First-principles data

DFT-PBEsol predicts that ZnPb3 (I4/mmm) (remark: doubtful: it includes the strain energy of another functional's geometry) has a ΔE (vs. Fm-3m phase) of -3.23 meV atom⁻¹.
DFT-PBE predicts that InN3ScY (I4mm) (remark: doubtful) has a total (electronic + ionic) dielectric constant of 101.2.